crystal	space group	functional	shear modulus of elasticity [GPa]	elastic modulus [GPa]	Poisson ratio	crystallographic density Dx [g/cm³]	bulk modulus of elasticity [GPa]	universal anisotropy index (5G_V/GR + KV/KR − 6)
ZrTa₂Ga	Cmcm, #63	r²SCAN	57.5	153	0.33	11.6	151	1.8